Ba2GaO3 (P63mc) by DFT (r2SCAN) -> D_calc 5.77 g/cc, energy relative to competing phases 92 meV/atom, cohesive energy 5.03 eV/atom
Ga2O (P-1) by DFT (r2SCAN) -> net magnetic moment μ 0.00 Bohr magnetons per atom
MgFe3Al2 (P-3m1), no spin by DFT (r2SCAN) -> calculated energy gap 0.00 eV
Y₇Ge (P2₁/c) by DFT (r2SCAN) (remark: the magnetic order is undecided) -> net magnetic moment μ 0.49 Bohr magnetons per atom
MgVSiO4 (Imma) by r2SCAN+U -> maximum local magnetic moment 2.14 Bohr magnetons, J_s 0.00 T, energetic preference for ferromagnetism over the lowest-lying alternative ordering -263 meV per magnetic atom
MoGaAs (Fdd2) by DFT (r2SCAN) -> net magnetic moment μ 0.00 Bohr magnetons per atom
NiCu₂N₂F₄ (P2/m), start: HSE06 by spin-polarised G₀W₀@HSE06 -> HSE06+G0W0 offset of the lowest empty d level above the conduction band minimum 1.93 eV
CrMgCuTe₃ (P3̄1m) by r2SCAN+rVV10 -> net magnetic moment μ 0.00 Bohr magnetons per atom
BeB₂C₂ (Pmmn) by r2SCAN+rVV10 -> D_calc 2.34 g/cc, energy relative to competing phases 12 meV/atom, cohesive energy 6.53 eV/atom
Cd₂Zr₃B₄ (R3m) by DFT (r2SCAN) -> elastic shear modulus 73.2 GPa, modulus of elasticity 186 GPa
LiMoO2 (I41/amd) by r2SCAN+U -> net magnetic moment per magnetic atom with unconstrained spin directions 0.00 Bohr magnetons
W₂Fe₄O₉ (Cc) by r2SCAN+U -> ΔH_f -1.74 eV/atom
CrZr₂B₂ (P4/mbm) by DFT (r2SCAN) -> ΔH_f -0.53 eV/atom
wakefieldite (VYO₄) by DFT (r2SCAN) -> D_calc 4.24 g/cc, energy relative to competing phases -200 meV/atom, cohesive energy 6.65 eV/atom [lab value: density = 4.22 g/cm³ (298 K)]
LiV2C21S4 (P1), double counting: fixed, bands: r2scan, kelvin: 600 by r2SCAN+DMFT at 600 K with a fixed double counting, paramagnetic -> gap in the paramagnetic DMFT spectral function 0.0 eV
Mo₃O₄ (I4₁/amd) by r2SCAN+U -> bulk modulus K 144 GPa